{"formula": "Al8 Ni7 Rh1", "sg": "Cmmm, #65", "case": "middle pair", "xc": "r2SCAN", "density of states within about 0.4 eV of the Fermi level [states/eV per atom]": 0.438, "interaction energy of the pair (negative for attraction) [eV]": 0.006}
{"formula": "Al4 Mo1 Ru1", "sg": "Cmmm, #65", "case": "silicon incorporated on the aluminum sublattice (next to 9 Al, 2 Mo and 3 Ru), substitution level 1/24", "xc": "r2SCAN", "density of states within about 0.4 eV of the Fermi level [states/eV per atom]": 0.779}
{"formula": "Mo1 Ti2", "sg": "I4/mmm, #139", "xc": "r2SCAN", "density of states within about 0.4 eV of the Fermi level [states/eV per atom]": 1.434}
{"formula": "NiSiP2", "sg": "P3m1", "case": "Ga substituting for Si, 1 in 9", "xc": "r2SCAN+rVV10", "density of states within about 0.4 eV of the Fermi level [states/eV per atom]": 0.367}
{"formula": "La3 Pd12 Ti1", "sg": "P4/mmm, #123", "xc": "vdW-DF2", "density of states within about 0.4 eV of the Fermi level [states/eV per atom]": 0.294}
{"formula": "BaInAs", "sg": "Pnma", "case": "P substituting for As, 12.5% P", "xc": "r2SCAN+D3(BJ)-ATM", "density of states within about 0.4 eV of the Fermi level [states/eV per atom]": 0.166}
{"formula": "VW2", "sg": "I4/mmm", "xc": "BEEF-vdW", "density of states within about 0.4 eV of the Fermi level [states/eV per atom]": 0.559}
{"formula": "Pd5 Pt3", "sg": "R-3m, #166", "case": "neutral vacancy on the platinum sublattice, 32-site supercell", "xc": "PBEsol", "density of states within about 0.4 eV of the Fermi level [states/eV per atom]": 1.616}